r²SCAN+rVV10 with HSE06 band edges predicts that a niobium substitutional on germanium in alpha-GeTe (with the pure elements as reservoirs) (remark: not checked against measurements) has a formation energy ΔE_f with the Fermi level at the center of the bandgap of 0.28 eV and a q minimizing the formation energy E_f(q) at E_F = E_g/2 above the VBM of 0.00 e. rev-vdW-DF2 predicts that SiH3SiH adsorbed on Si-terminated tetragonal MoSi2(112) has a sum of net atomic Bader charges over the adsorbate of 0.15 e, a work function change upon adsorption at one adsorbate per 1.24 nm² of 0.00 eV and an ω_max of the adsorbate (harmonic) of 2151 1/cm. DFT-r2SCAN gives Si substituting for Co at the coincidence interface of Si-terminated CoSi2(111) with N-terminated WC-type TaN(0001) (substituting for Co 1.0 Å from the interface plane, one antisite atom per 0.86 nm², matched at 7:12 surface cells, rotated by 10.9°, TaN strained by -2.2% and -2.2%) (remark: not checked against measurements; an idealized interface, with no sites tried inside the TaN; a lower structure may exist; the clean interface may be only metastable) an energy change on moving the solute from a substitutional site in bulk CoSi2 to the segregation site of -1.04 eV. r²SCAN-D4//ωB97X-D3(BJ) predicts that the gas-phase protolysis Ir(acac)3 + HCl → Ir(acac)2Cl + Hacac (Hacac: acetylacetone (enol), acac: acetylacetonate) (remark: the same calculation in ωB97M-V missed its lab check on transition metals' reaction enthalpies) has a molar reaction enthalpy Δ_rH at T = 298 K of 109.9 kJ/mol. harmonic transition-state theory on RPBE//rev-vdW-DF2 gives the dissociation of adsorbed OSiO into adsorbed SiO and O on the Al/Ni-terminated NiAl(110) surface a log10 of the forward rate constant in s⁻¹ at 200 °C of 1.7, a log10 of the forward rate constant in s⁻¹ at 300 °C of 3.7, a log10 of the forward rate constant in s⁻¹ at 400 °C of 5.1 and a log10 of the backward rate constant in site⁻¹ s⁻¹ at 300 °C and unit coverages of 11.4. LAK on r²SCAN geometries predicts that an O atom (bonded to 3 Ga at 1.83 to 1.90 Å) in amorphous In-Ga mixed oxide with a molar In-to-Ga ratio of 1:5 (defect-free, quenched sample 2) (remark: such values missed their lab check; a learned potential made the glass) has a C_Q (e²qQ/h) of ¹⁷O of 5.29 MHz. transition-state theory on ωB97M-V//r²SCAN+rVV10 predicts that the reaction SiMe2(nOct)(NMe2) → SiMe2(nOct)* + NMe2* (SiMe2(nOct)(NMe2) = (dimethylamino)dimethyl(octyl)silane) on amorphous Al2O3 surface bearing 7.2 OH groups per nm² (2.22 nm² cell, gas at 10 Pa) (remark: r2SCAN+rVV10 missed its lab check on sticking probabilities; a lower path may exist; crowded by its periodic images; one patch of a glass that a learned potential made; other bonds change too; the product can fall back, so it assumes a further step that takes 1 s; the slab has a lower form; with estimated vibrations) has a common logarithm of the net per-site reaction rate in s⁻¹ at 150 °C, competition from other reactions ignored of -15.5, a common logarithm of the net per-site reaction rate in s⁻¹ at 250 °C, competition from other reactions ignored of -12.7, a common logarithm of the net per-site reaction rate in s⁻¹ at 350 °C, competition from other reactions ignored of -13.6 and a common logarithm of the net per-site reaction rate in s⁻¹ at 450 °C, competition from other reactions ignored of -14.3. ωB97M-V/SMD//B3LYP-D4 with 12 explicit outer waters gives aqueous [Ru(NCS)(H2O)5]²⁺ (octahedral, doublet, ligand bound by 1 N; ligand, in any protonation state: thiocyanate) a sum of IAO charges on the outer-shell water molecules of 0.80 e.